r2SCAN+rVV10 gives MoSbO$_4$ [Pna2$_1$] a mean atomic volume of 13.0 Å³ per atom.
r2SCAN+U gives CoPd$_2$ZrO$_6$ [P1] a mean atomic volume of 11.2 Å³ per atom.
r2SCAN+rVV10 gives Be$_3$Sb$_2$P$_4$ [R3m] a mean atomic volume of 19.1 Å³ per atom.
DFT (r2SCAN) gives PtAgC [P-3] a mean atomic volume of 14.2 Å³ per atom.